{"formula": "hexagonal-diamond germanium", "sg": "#194", "case": "ε_[11-20] = +2%, uniaxial", "xc": "DFT (PBE)", "mean ε_trans [%]": -0.330}